formula, symmetry, case, method, remark, result, experiment
BaBiY, No. 139, "(100) face, 7.3 Å film", PBEsol, -, density of states within about 0.2 eV of the Fermi energy 1.131 states/eV per atom, -
WTiO4, Pmc21, -, OFR2, -, density of states within about 0.4 eV of the Fermi energy 0.475 states/eV per atom, -
PbCdSn2Se4, P-1, "neutral Se vacancy (next to 1 Cd, 2 Pb and 3 Sn), 32-atom cell", r2SCAN, -, mean radial displacement of the defect's first coordination shell (positive outward) -0.252 Å; largest displacement of a host atom 1.147 Å, -
GeSi5, No. 13, "(010) face, 10.9 Å film, hydrogen-capped", mTASK, doubtful: the cell's symmetry or starting geometry may have kept it from a lower structure, CBM depth below vacuum 3.09 eV, -
AuLaO, No. 166, "(11-20) face, 6.1 Å film", vdW-DF2, doubtful: it includes the strain energy of another functional's geometry, surface energy γ 0.75 J m-2, -
F5MnSc, No. 15, "neutral F self-interstitial, 28-atom cell", r2SCAN, -, total spin magnetic moment of the cell 19 Bohr magnetons; largest atomic spin magnetic moment 4.205 Bohr magnetons, -
CoTi4, No. 87, -, PBEsol, -, mean atomic volume 14.8 Å3/atom, -
Zn3SSe2, P3m1, -, BLYP, -, computed largest energy gap near the Fermi level 1.569 eV; computed energy of the lowest unoccupied state relative to the highest occupied state 1.569 eV, -
Cs2F6TlV, -, "(110) slab, about 13 Å thick, with Br for the outermost F", PBEsol, -, net magnetic moment μ 0.20 μB per atom, -
Br4I2K2Ti, No. 12, "substitutional Nb impurity at the Ti site, 1 in 4", HSE06, -, computed energy of the lowest unoccupied state relative to the highest occupied state 1.507 eV; total spin magnetic moment of the cell 1 Bohr magnetons; largest atomic spin magnetic moment 0.772 Bohr magnetons, -
HfN4NbZr2, No. 160, -, TM, doubtful: it includes the strain energy of another functional's geometry, formation energy from the elements -1.70 eV/atom, -
Fe3Si, No. 194, "(0001) face, 4.1 Å film", rVV10, -, work function 5.04 eV, -
AlGa4PSb4, No. 44, "(100) face, 8.5 Å film", r2SCAN, -, ionisation energy 4.78 eV, -
PtPdTe3S, -, "Cu substituting for Pt in a sheet, 1 in 4", rVV10, -, density of states within about 0.4 eV of the Fermi energy 0.493 states/eV per atom, -
Pt2ScZn, No. 123, "neutral Zn-on-Pt antisite, 32-atom cell, from the pure elements", LDA, doubtful: it includes the strain energy of another functional's geometry, E_form 1.50 eV, -
Au4NiY5, No. 123, -, r²SCAN+rVV10, doubtful: it includes the strain energy of another functional's geometry, formation energy from the elements -0.79 eV/atom, -
ZnMoO4, P2/c, "Ta substituting for Mo, 1 in 4", LAK, -, computed largest energy gap near the Fermi level 2.642 eV; computed energy of the lowest unoccupied state relative to the highest occupied state 0.000 eV, "undoped ZnMoO4 (wolframite, P2/c): band gap 3.22 eV"
HfMgZnZr, No. 99, "(110) face, 4.4 Å film", PET-OMat-S (machine-learned potential), -, surface energy γ 1.21 J m-2, -
Co2GeSnZn2, No. 38, -, PBEsol, -, mean atomic volume 15.4 Å3/atom, -
In4SSe3, No. 156, "substitutional Br impurity at the Se site (site 3 of 3), 8.33% Br", vdW-DF-C09, "doubtful: the moment doesn't fit the electron count, so bands are partly filled on this k-mesh", computed largest energy gap near the Fermi level 0.253 eV; computed energy of the lowest unoccupied state relative to the highest occupied state 0.000 eV, -
BaPtZn3, No. 107, "(100) face, 8.8 Å film", HSE06, "doubtful: the cells may differ in a second way, such as a distortion that only some of them made, so their differences needn't come from the stated change", work function 2.47 eV, -
ZrPdIn5, P4/mmm, "Ni substituting for Pd, 16.7% Ni", HSE06, -, density of states within about 0.4 eV of the Fermi energy 0.398 states/eV per atom, -
Ca5Pd4Ag, P4/mmm, "(101) surface, 13.7 Å film", r2SCAN, doubtful, density of states within about 0.2 eV of the Fermi energy 0.468 states/eV per atom, -
AsIn2P, No. 8, "(010) face, 4.2 Å film", HSE06, -, mean NN distance 2.519 Å; slab thickness between the outermost nuclei 2.857 Å; shortest interatomic distance d_min 2.485 Å, -